rev-vdW-DF2 on r²SCAN+rVV10 geometries run on amorphous porous organosilicate (SiCOH) with a 2:3 molar ratio of methyl groups to silicon (Si27C18O45H54 structural model), reaction Si-O + HBr → Si-Br + H-O of one molecule with one Si-O bond, for one 1.64 Å Si–O bond selected for low transition-state energy, attacked Si coordinated by 3 O and 1 C, leaving O by 2 Si, Si–O–Si angle 133° (remark: the same calculation in r2SCAN+rVV10 missed its lab check on reaction energies; the glass is a bond-switching model) finished: reaction energy (from the free gas and the empty glass, negative if favourable) = 0.10 eV